First-principles data

| formula | theory | remark | valence band lineup (ScN measured from SiC) [eV] | conduction band lineup (ScN measured from SiC) [eV] |
|---|---|---|---|---|
| Fm-3m ScN(100)/F-43m SiC(110) heterojunction | r²SCAN+rVV10 | this method missed its lab check | 0.36 | -1.02 |